DFT results

amorphous InGaZnO4 of low density (5.53 g/cm³), O atom (bonded to 1 In, 1 Ga and 1 Zn; 3.38 Å from the defect) at interstitial H (charge +1; as a hydroxyl; nearest metals Ga at 2.3 Å, Zn at 2.6 Å, Zn at 2.7 Å, Ga at 2.9 Å and In at 3.1 Å)
functional: r²SCAN
remark: not checked against measurements; a learned potential made the glass; without the cell's charged background, about 0.2 eV higher per unit of positive charge; with the core hole its sign may differ
initial-state ΔBE(O 1s) vs. the O mean in the defect-free film: 0.43 eV
initial-state contribution to the O 1s binding energy shift, referenced to the same atom with no defect present: 0.27 eV